Computed values

Crystal & Space group & Case & Functional & Result \\
\hline
NaBC4O8 & Cmcm & (100) surface, ending in O over O and C & r2SCAN meta-GGA & E − E_VBM of occupied surface states 0.16 eV; mean in-plane tensile surface stress 0.0 N/m \\
hafnium titanium oxide HfTiO4 & I4_1/a, #88 & (001) slab, outermost layer 2 O, subsurface HfTi & r2SCAN meta-GGA & E − E_VBM of occupied surface states 0.24 eV; mean in-plane tensile surface stress 3.3 N/m \\
Na2ZrGe2O7 & P-1 & (001) surface, ending in NaO over GeO2 & r2SCAN meta-GGA & E − E_VBM of occupied surface states 1.17 eV; mean in-plane tensile surface stress 0.0 N/m \\
La2BiCuS5 & Pnma & (100) surface, ending in S over Bi & r2SCAN meta-GGA & E − E_VBM of occupied surface states 0.59 eV; mean in-plane tensile surface stress 0.2 N/m \\
Sr2MgWO6 & I4/m & (001) surface, ending in half a plane of Sr2O2 over MgWO4 & r2SCAN meta-GGA & E − E_VBM of occupied surface states 0.17 eV; bulk CBM minus lowest unoccupied surface-state energy 0.17 eV; mean in-plane tensile surface stress 1.2 N/m \\
RuSeS (100) & P2_13, #198 & outermost layer SeS, subsurface Ru & r2SCAN meta-GGA & E − E_VBM of occupied surface states 0.21 eV; mean in-plane tensile surface stress 0.2 N/m \\
RbFe(SeO3)(SeO4) & R-3m, #166 & (10-110) slab, outermost layer O, subsurface O, O and Se & r²SCAN+U & E − E_VBM of occupied surface states 0.83 eV; mean in-plane tensile surface stress 0.9 N/m \\
magnesium niobium oxide Mg2Nb2O7 & C2/m, #12 & (110) slab, outermost layer O, subsurface O and Mg & r2SCAN meta-GGA & E − E_VBM of occupied surface states 0.44 eV; mean in-plane tensile surface stress 1.6 N/m \\